Formula  Symmetry  System  Method  Result
VZnAlGa  I-4m2  1 + 1 superlattice  PBEsol+DMFT  largest lasting moment of a d shell in the paramagnet 0.534 μB; largest instantaneous moment of a d shell 1.992 μB; mass enhancement of the quasiparticles 1.467
Au2 Fe1 Ga4 Re1  #25  1/1 superlattice  PET-OMat-S (machine-learned potential)  volume 16.0 Å³/atom
tetragonal scheelite bismuth vanadate  #88  -  LDA+U  calculated band gap 2.16 eV
Pt2Al3  P-3m1  -  HISS  calculated band gap 0.00 eV
Fe2 Ge3 Mn4 Pb3  #51  2/2 superlattice  PET-OMat-S (machine-learned potential)  formation energy 0.13 eV/atom
Mg2LiY  P4/mmm  2 + 2 superlattice  MACE-MPA-0 (machine-learned potential)  formation energy -0.07 eV/atom
Fe1 Mn3 Nb2 Ta2  #25  2/2 superlattice  DFT (PBEsol)  formation energy -0.19 eV/atom
Ge1 P1 Te2 Y4  #65  -  PET-MAD-S 1.6 (machine-learned potential)  shear modulus (Hill average) 40.10 GPa; Young's modulus (Hill average) 99.94 GPa; highest zone-centre vibration of the computed cell 214.1 cm⁻¹; Poisson's ratio (Hill average) 0.246; longitudinal speed of sound in a polycrystal 4.638 km/s; transverse speed of sound in a polycrystal 2.691 km/s